Calculated properties

| Crystal | Space group | Case | Theory | Remark | Result |
|---|---|---|---|---|---|
| (110)-oriented TiVO4 surface | Pmma | 5.3 Å thin film | HSE06 | doubtful | theoretical band-gap energy 1.38 eV |
| SnPt2O6 | C2/m | 2D form, 1L | r2SCAN+D3(BJ)-ATM | - | electron affinity 5.17 eV |
| Zn2SeMoO7 | P2_1 | point defect As_O (site 6 of 7), site fraction 1/28 | HSE06 | - | theoretical max. energy gap near E_F 1.901 eV; theoretical ε(lowest unoccupied) − ε(highest occupied) 1.901 eV; total magnetic moment per cell 1 Bohr magnetons; largest local magnetic moment (spin contribution) 0.415 Bohr magnetons |
| Zr2TiNb3N6 | P3m1 | point defect C_N (site 3 of 6), site fraction 1/24 | r2SCAN | - | length of lattice vector a 3.039 Å; c-axis length 16.42 Å; ⟨d⟩ from the doped site to its 6 NNs 2.236 Å; volumetric strain based on volume per atom 0.273 % |